First-principles data

Formula & Symmetry & Case & Functional & Remark & Result & measured \\
\hline
W2SSe3 & P3m1 & neutral W vacancy (next to 3 S and 3 Se), 24-atom cell, from the pure elements & DFT-PBE & doubtful: it includes the strain energy of another functional's geometry & formation energy 5.0 eV & - \\
Ga(010) slab & Cmce & film thickness 11.5 Å & r2SCAN+D3(BJ) & - & work function 4.7 eV & Ga (Cmce): work function = 4.1 eV \\
TiPtSe$_{3}$Te & Pm & ultrathin sheet, 2-layer stack & r2SCAN+D3(BJ) & - & mean distance to the nearest neighbour 2.506 Å; height between the outermost atoms 9.447 Å; mean spacing of the layers 6.128 Å & - \\
GdGaO$_{3}$ & R3c & - & DFT (LDA) & - & density 8.406 g/cm³; mean distance to the nearest neighbour 1.996 Å; lattice constant a 5.405 Å; lattice constant c 12.88 Å; mean distance from Ga to its 6 nearest neighbours 1.953 Å; mean distance from Gd to its 6 nearest neighbours 2.382 Å & - \\
TiMo & - & (010) thin film, ~12 Å thick ({110} of the parent cubic lattice), outermost Ti replaced by Al & DFT-PBE & - & work function 4.5 eV & - \\
Pb3S2Se & P-3m1 & neutral Se vacancy, 36-atom cell, from the pure elements & SevenNet-0 (machine-learned potential) & - & formation energy 1.3 eV & - \\
TiSnS$_{2}$Se$_{2}$ & P2/m & ultrathin sheet, 1 ML & PBE+D3(BJ) & - & density of states within about 0.2 eV of the Fermi level 0.207 states/eV per atom & - \\
PbGeSi$_{6}$C$_{6}$Sn$_{2}$ & Pm & ultrathin sheet, 1 ML & r2SCAN+SOC & doubtful: it includes the strain energy of another functional's geometry & formation energy 0.3 eV per atom & - \\
Mo$_{2}$SSe$_{3}$ & P3m1 & P$_{\mathrm{S}}$ center, 1 out of 4 & r2SCAN+D3(BJ) & - & lattice constant a 3.282 Å; lattice constant c 12.62 Å; mean distance from the doped site to its 3 nearest neighbours 2.406 Å; change in volume per atom -0.758 % & - \\
Ni$_{2}$GeSi & Pmm2 & - & PW91 & - & calculated band gap 0.0 eV & - \\
rock salt CaTe & - & - & DFT-r2SCAN & doubtful: it includes the strain energy of another functional's geometry & formation energy -1.9 eV per atom & formation enthalpy = -272.1 kJ/mol, or -1.41 eV/atom \\
WMo$_{5}$(100) slab & C2/m & film thickness 11.5 Å & rev-vdW-DF2 & doubtful: it includes the strain energy of another functional's geometry & surface energy 3.4 J/m² & - \\
InGaBi$_{2}$(11$\bar{2}$0) slab & P3m1 & film thickness 7.0 Å & PBE+D3 & - & calculated band gap 0.4 eV & - \\
AuGaPAs & R3m & (11-20) surface, 7.8 Å film & DFT-PBE & - & mean distance to the nearest neighbour 2.369 Å; distance between the film's outermost nuclei 6.453 Å; shortest distance between two atoms 2.318 Å & - \\
K2ClBr & R-3m & (10-10) surface, 7.6 Å film & DFT (LDA) & - & ionization potential 5.2 eV & - \\
IrPt & - & (010) thin film, roughly 8 Å in thickness, outermost Ir sites occupied by Ni & LDA (VWN) & - & calculated band gap 0.0 eV & - \\